According to LDA, ScGaZnO4 (R3m) has a calculated smallest direct gap of 2.410 eV. At the HSE06 level, CaLaPd2Sb2 (P-3m1) (on the lattice of BaLaPd2Sb2) (remark: without LO-TO splitting) shows a highest zone-center phonon frequency of 179 cm-1. At the PET-MAD-S 1.6+D3(BJ) (machine-learned potential) level, SrPdBr6 (R-3) shows a shear modulus (Hill average) of 9.79 GPa, a Young's modulus (Hill average) of 26.38 GPa, an elastic constant C11 of 44.36 GPa, an elastic constant C12 of 19.75 GPa, an elastic constant C13 of 22.02 GPa and an elastic constant C33 of 43.13 GPa. According to PET-MAD-S 1.6 (machine-learned potential), TaTiWSi6 (Fmm2) has a lowest optical phonon at the zone centre (negative if imaginary) of 125.5 cm⁻¹. According to GGA-PBEsol, RbSnAlF6 (P1) has a volume of 15.9 Å³/atom. At the r²SCAN level, YCuSnS3 (Ama2) shows a static dielectric constant of 19.9. At the HISS level, Au5ZnAl2 (Cmmm) shows a calculated band gap of 0.00 eV. According to r2SCAN+SOC, PbGe2Si2 (Imm2) has a density of states within about 0.2 eV of the Fermi level of 0.040 states/eV per atom. At the TASK level, AlB5N6 (P3m1) (+2.25% biaxial strain in the (0001) plane) shows a calculated smallest direct gap of 6.609 eV. At the SevenNet-0 (machine-learned potential) level, Zr2TiCu (P4/mmm) (+2% biaxial strain in the (100) plane) shows an energy relative to the unstrained cell of 3.286 meV/atom and a mean in-plane stress, positive in tension of 1.511 GPa. According to LDA, Cs2SbOCl5 (I4mm) (remark: doubtful) has a mean electronic relative permittivity of 3.011 and a long-wavelength refractive index (mean over directions) of 1.735. At the PBEsol on HSE06 bands+SOC level, SrMg2PAs (P3m1) shows an electron mobility at 300 K (mean over directions) of 81.82 cm²/(V s), an electron mobility at 300 K (in the basal plane) of 108.8 cm²/(V s), an electron mobility at 300 K (along c) of 27.81 cm²/(V s), a hole mobility at 300 K (mean over directions) of 65.46 cm²/(V s), a hole mobility at 300 K (in the basal plane) of 77.33 cm²/(V s) and a hole mobility at 300 K (along c) of 41.71 cm²/(V s).